DD-r2SCAN predicts that a native Si interstitial in alpha-quartz silicon(IV) oxide (#154) (total magnetic moment 0 μB for q = +2 and 1 μB for q = +1, metastable configuration at q = +2) (remark: such values missed their lab check) has a vertical emission energy if radiative (electron capture at charge +2) of 2.54 eV, a vertical photoionization energy (electron release from charge +1) of 7.87 eV, a vertical emission energy if radiative (hole capture at charge +1) of 2.71 eV and a vertical photoionization energy (hole release from charge +2) of 8.04 eV.
HISS gives Ti at an interstitial site in gallium mononitride (net magnetization 1 μB (q = +3), 2 μB (q = +2)) (remark: such values missed their lab check) a vertical emission energy if radiative (electron capture at charge +3) of 0.77 eV, a vertical photoionization energy (electron release from charge +2) of 2.81 eV, a vertical emission energy if radiative (hole capture at charge +2) of 1.25 eV and a vertical photoionization energy (hole release from charge +3) of 3.29 eV.
DD-r2SCAN gives a native O interstitial in monoclinic hafnium(IV) oxide (#14) (net magnetization 0 μB (q = +2), 1 μB (q = +1)) (remark: a lower electronic state was found; such values missed their lab check) a vertical emission energy if radiative (electron capture at charge +2) of 1.28 eV.
HISS gives a native Si interstitial in beta-trisilicon tetranitride (#176) (net magnetization 1 μB (q = -1), 0 μB (q = -2)) (remark: such values missed their lab check) a vertical emission energy if radiative (electron capture at charge -1) of 0.39 eV, a vertical photoionization energy (electron release from charge -2) of 3.03 eV, a vertical emission energy if radiative (hole capture at charge -2) of 3.59 eV and a vertical photoionization energy (hole release from charge -1) of 6.24 eV.